DFT results

compound, system, functional, remark, quadrupole coupling C_Q of ⁷¹Ga [MHz], field-gradient asymmetry η
"amorphous mixed oxide of indium, gallium and zinc in the atomic proportions 3:2:1", "Ga atom (bonded to 4 O at 1.78 to 1.91 Å), defect-free quenched configuration #2", r2SCAN, such values missed their lab check; a learned potential made the glass, -24.9, 0.68